With r2SCAN+D3(BJ), we obtain for tetragonal CS2 (space group P4_2/mnm, #136) (pressurized to 1.5 GPa) an average electron effective mass of 0.94 m_0.
With PBEsol, we obtain for orthorhombic niobium tungsten carbide (NbWC2) (space group Pmm2, #25) (+2% uniaxial strain parallel to [100]) an atomic volume of 11 Å³ per atom.
Calculations on tetragonal silver copper vanadium selenide (AgCu2VSe4) (space group P-42m, #111) with HSE06 yield a theoretical E_g^dir of 1.919 eV.
Calculations on trigonal lithium hafnium fluoride (Li2HfF6) (space group P312, #149) with HSE06 yield a theoretical band gap E_g of 9.6 eV.